With DFT-r2SCAN, we obtain for a vacancy of O next to interstitial H in anatase TiO2 (space group I41/amd) (charge +1) (remark: such values missed their lab check, which had only other elements; the H fills the vacancy) a mean initial-state Ti 2p binding energy shift of 2 atoms at 2.0 Å from the defect centre, relative to the pristine crystal of -0.10 eV, an initial-state shift in Ti 2p core-electron binding energy (ΔCEBE) from its perfect-crystal value, for a single atom 2.1 Å from the defect center of 0.00 eV and a mean initial-state Ti 2p binding energy shift of 2 atoms at 4.3 Å from the defect centre, relative to the pristine crystal of 0.20 eV.

With DFT-r2SCAN, we obtain for v_Sr in antiferrodistortive STO (charge state -2) (remark: such values missed their lab check, which had only other elements) a mean initial-state Ti 2p binding energy shift of 4 atoms at 3.3 Å from the defect centre, relative to the pristine crystal of 0.04 eV and a mean initial-state Sr 3d binding energy shift of 6 atoms at 3.9 Å from the defect centre, relative to the pristine crystal of 0.12 eV.